We ran finite-field PBEsol on those unreacted O-H bonds that were held in place (1 per cell) around the step Hf-O-H* + TiCl4 → Hf-O-TiCl3* + HCl (earlier: HfCl4 binds at O-H and loses Cl as HCl, then H2O replaces the grafted group's Cl with OH, releasing HCl (three times)) on hydroxylated (101) face of α-cristobalite SiO2 with 4.9 OH nm⁻² present as single silanols (1.6 nm² cell) (remark: not checked against measurements; the product may have lower forms; each bond is taken as a local mode) and found that its total infrared stretching intensity after the reaction step, polarised perpendicular to the surface is 16 km/mol.